First-principles data

Calculations on HfNb2Al [P21/m] with DFT (r2SCAN) yield a field gradient Vzz (Hf) of 18.0 ×10²¹ V/m², a field gradient's asymmetry (Hf) of 0.30, a quadrupole coupling size (Hf) of 1468 MHz, a highest NQR line (Hf) of 312 MHz, a field gradient Vzz (Al) of 2.18 ×10²¹ V/m² and a field gradient's asymmetry (Al) of 0.16.
With DFT (r2SCAN), we obtain for tetragonal LaCeSbO2 [I4mm, no. 107] a states at Fermi level with spin-orbit coupling of 0.48 per eV per atom.
Calculations on tetragonal Fr3RbSe2 [P-4m2, no. 115] with hybrid DFT (HSE06) yield a calculated band gap of 2.10 eV.
With r2SCAN+rVV10, we obtain for monoclinic La6SbS5 [C2/m, no. 12] a nearest neighbours (La–S) of 2.87 Å and a nearest neighbours (La–Sb) of 3.12 Å.
With DFT (r2SCAN), we obtain for monoclinic KCd2AlF8 [P2/m, no. 10] a hole mass (at 22° from [10−1]) of 1.2 m_e and a hole mass (at 22° from [101]) of 9.1 m_e.
With r2SCAN+U, we obtain for orthorhombic NaFe(TeO3)2 [Pbca, no. 61] an electrons per atom (filled shells, Fe 3d) of 5.6, a band centre from the valence band top (filled shells, Fe 3d) of -5.86 eV, an electrons per atom (filled shells, Te 5s) of 1.3, a band centre from the valence band top (filled shells, Te 5s) of -8.07 eV, an electrons per atom (filled shells, Te 5p) of 1.9 and a band centre from the valence band top (filled shells, Te 5p) of -4.21 eV.
Calculations on monoclinic Au2GeTe2 [P2_1/c, no. 14] with hybrid DFT (HSE06) yield a calculated band gap of 0.70 eV.
With DFT (r2SCAN), we obtain for EuMgAg5 [I-4m2] a states at the Fermi level of 0.47 per eV per atom.